{"formula": "reduced-density amorphous InGaZnO4 (ρ = 5.24 g cm⁻³)", "case": "O atom (bonded to 2 In, 1 Ga and 1 Zn; 2.76 Å from the defect) at an O vacancy (charge +2; the missing O was bonded to 1 In, 1 Ga and 2 Zn; nearest metals In at 2.3 Å, Zn at 2.4 Å, Zn at 2.5 Å, Ga at 2.8 Å and Zn at 3.4 Å)", "xc": "LAK on r2SCAN geometries", "remark": "such values missed their lab check; a learned potential made the glass", "electric quadrupole coupling constant C_Q of the O-17 nucleus [MHz]": -2.77}